formula  symmetry  case  theory  remark  surface energy [J/m2]
ordered Ga0.4Al0.6As  R3m  (11-20) facet, film 8.1 angstroms in thickness  PBEsol  doubtful: it includes the strain energy of another functional's geometry  0.75
Ti2HfCN2  Imm2  (010) facet, film 8.7 angstroms in thickness  optB86b-vdW  doubtful: it includes the strain energy of another functional's geometry  1.78